Simulation summary

An O atom (bonded to 1 In and 2 Ga; 2.80 Å from the defect) at an O vacancy holding one H (charge -1; as H on metal; the missing O was bonded to 1 In and 2 Ga; nearest metals Ga at 1.7 Å, In at 1.8 Å, Ga at 2.2 Å, Ga at 3.2 Å and Ga at 3.3 Å) in amorphous InGaO_x (In/Ga = 1/5) was studied in r2SCAN meta-GGA (remark: not checked against measurements; a learned potential made the glass; metals trap two of the electrons, and in HSE06 such forms are almost never as stable as charge +1; without the cell's charged background, about 0.2 eV higher per unit of positive charge; with the core hole its sign may differ), where its initial-state contribution to the O 1s binding energy shift from the average over O atoms in the defect-free film equals 0.09 eV and its initial-state O 1s core-level shift (CLS) from the same atom's binding energy in the pristine structure equals -0.20 eV.